r2SCAN-D4/SMD//B3LYP-D4 with no outer waters predicts that Cl⁻ coordination to aqueous [RhCl(H₂O)₅]²⁺ forming [RhCl₂(H₂O)₄]⁺ and releasing H₂O (remark: the same calculation in ωB97M-V/SMD missed its lab check; the method's mean absolute error on like measurements is 8.8 log units) has a log10 of the binding constant at 25 °C of 14.7.
a collision-limit estimate on CCSD(T)//PBE0-D3(BJ) predicts that the gas-phase reaction NH2I → NHI + H (remark: not checked against measurements) has a log10 of an upper bound on the high-pressure rate constant in s⁻¹ (200 °C) of -27.1, a log10 of an upper bound on the high-pressure rate constant in s⁻¹ (300 °C) of -19.4 and a log10 of an upper bound on the high-pressure rate constant in s⁻¹ (400 °C) of -14.0.
r2SCAN+rVV10 predicts that ZrO₂ (Pca2₁) doped with Ce at 6.25% of the cation sublattice (stress-free, one quasi-random Zr30Ce2O64 cell, single domain, axis 1 the long one and 3 along the polarization as counted from fluorite) (remark: not checked against measurements) has a piezoelectric constant e33 of -1.78 C/m², a piezoelectric constant e31 of -1.63 C/m², a piezoelectric constant e32 of -1.93 C/m², a piezoelectric constant e15 of -0.22 C/m² and a piezoelectric constant e24 of 0.73 C/m².
HSE06 ΔSCF on r2SCAN+rVV10 geometries gives a surface As atom (bonded to 2 Ga and As; level with the surface's top heavy atom; one of 4 alike) of GaAs(100)-(2×2), ending in As dimers with one H each (remark: its lab check passed, but had no case like this) a core-level As 3d5/2 binding-energy shift (relative to the substrate's own line) of 0.12 eV.
RPBE//rev-vdW-DF2 gives AlHF2 adsorbed on Al/Ni-terminated NiAl(110) (remark: the same calculation in rev-vdW-DF2 missed its lab check on binding energies) a harmonic free energy of adsorption at 10 Pa (200 °C) of -0.02 eV, a harmonic free energy of adsorption at 10 Pa (300 °C) of 0.23 eV and a harmonic free energy of adsorption at 10 Pa (400 °C) of 0.49 eV.
PBEsol ΔSCF on r2SCAN+rVV10 geometries predicts that an O atom (in C6H17HfN2O2; bonded to O and Hf) of the adsorbed product of the step O-Hf(NEtMe)3* + H2O2 → O-Hf(NEtMe)2(OOH)* + HNEtMe (earlier: Hf(NEtMe)4 binds at O-H and loses NEtMe as HNEtMe) on (101) face of alpha-cristobalite SiO₂ carrying 4.9 hydroxyls per square nanometre as single silanols (coverage 0.61 per nm²) (remark: not checked against measurements; the product may have lower forms; less sure, as electrons probably drifted into a level that the hole pulls down) has a core-level O 1s binding-energy shift (relative to O bonded to H and O in gaseous H2O2) of -3.48 eV.
r²SCAN gives Sn₂Cu₅S₇ (C2) (r2SCAN structure, axes b < c < a) a mean Fermi velocity of 3.08 ×10⁵ m/s.
ωB97M-V without VV10//ωB97X-D3(BJ) gives gaseous Sr(C5Me5)2 (name: bis(pentamethylcyclopentadienyl)strontium) (remark: not checked against measurements) a mean static electronic polarizability of 38.4 Å³.
r2SCAN+rVV10 predicts that Ta(NMe2)5 adsorbed on hydroxylated monoclinic ZrO2(-111), with 4.5 bridging OH per nm² (coverage 0.75 per nm², reacted: TaC10H31N5 (with H from the surface, on O)) (remark: not checked against measurements; other products may be lower) has a reactive adsorption energy from the gas (negative if exothermic) of -2.00 eV.
optB88-vdW//rev-vdW-DF2 predicts that the reaction SiCl2(CH3)2* → SiCl(CH3)2* + Cl* on Ni(111) (remark: the same calculation in rev-vdW-DF2 missed its lab check; further bonds break past the saddle) has an activation barrier from the adsorbed reactant of 0.53 eV and an energy of the transition state relative to the gas-phase reactant of -0.12 eV.
HSE predicts that a carbon atom occupying an oxygen lattice site in ordered Hf₀.₅Zr₀.₅O₂ (Pc) (polar orthorhombic phase, Hf and Zr in alternate (001) planes, charge +3, spin 1/2, on the O site with 2 Hf and 2 Zr at a mean 2.19 Å, about C1 symmetry, nucleus: Hf with 6 O at 2.03 to 2.29 Å and 1 C at 2.26 Å, 2.26 Å from the atom with the most spin) (remark: the isotropic part lacks core polarization) has an isotropic ¹⁷⁷Hf hyperfine coupling a of 41.5 MHz and an axial ¹⁷⁷Hf hyperfine coupling b (A∥ = a + 2b) of 10.7 MHz.
PBE0-D3(BJ) predicts that the gas-phase reaction SnEt2 → SnHEt + C2H4 (remark: not checked against measurements; the saddle lies below the separated products) has an activation enthalpy at 298 K (one step) of 80.9 kJ/mol and an activation entropy at 298 K and 1 bar (one step) of -9 J/(mol K).
r2SCAN + T-matrix and Boltzmann transport gives a bromine atom occupying an oxygen lattice site in MgO (charge +1, no free-carrier scattering, 1e20 defects/cm³) (remark: this method missed its lab check on dopants that give free carriers; the defect's scattering is probably a little low) a lattice thermal conductivity at 300 K (with only the defect's force-constant change) of 40.0 W/(m K).
LAK on r2SCAN geometries predicts that an O atom (neighbours Zn at 1.88 Å (which has 4 O), In at 2.18 Å (6 O), In at 2.18 Å (6 O), In at 2.27 Å (6 O); 2.42 Å from the defect) with the most spin in its sphere at interstitial H (charge 0; as H on metal; nearest metals Zn at 1.7 Å, In at 1.8 Å, Zn at 2.7 Å, Ga at 3.3 Å and In at 3.4 Å) in amorphous In-Ga-Zn oxide (In:Ga:Zn = 1:1:2) (remark: a learned potential made the glass; the structure isn't a minimum in HSE06; this form is never the stable one in HSE06) has an isotropic ¹⁷O hyperfine coupling of -34.0 MHz, a principal ¹⁷O hyperfine value (smallest in size) of 0.0 MHz, a principal ¹⁷O hyperfine value (middle in size) of 1.0 MHz and a principal ¹⁷O hyperfine value (largest in size) of -102 MHz.
GGA-PBEsol predicts that Al–Ca vacancy pair in CaAl₂ (Fd3̄m) (remark: the same calculation in r2SCAN missed its lab check on diffusion in compounds) has an effective formation energy (stoichiometric crystal at 300 °C) of 2.77 eV.
B3LYP-D4/C-PCM predicts that the transition state in the aqueous oxidation of the Si-H bond of SiH(SiH3)2-H (a cluster model of silicon) by HOCl (3 further explicit waters, etchant at 1 mol/L, one-step oxidation; at this point: Si-O forms, H-O forms, Si-H breaks, O-Cl breaks and 2 H transfers) has a Si-H distance (bond to the leaving group) of 1.614 Å, a magnitude of the imaginary frequency of 714 cm-1, a Si-O distance (forming bond) of 2.901 Å and an angle between the forming bond and the bond to the leaving group of 9 degrees.